silver tetrabromomercurate (I-42m), Se-on-Br substitution (SeBr), 1 in 20
functional: DD-RSH-CAM
remark: doubtful
calculated largest eigenvalue gap in the neighborhood of the Fermi level: 2.208 eV

Ba5P4 (Cmce)
functional: DD-r²SCANH
calculated largest eigenvalue gap in the neighborhood of the Fermi level: 1.746 eV
calculated energy separation between the highest filled and lowest empty states: 1.746 eV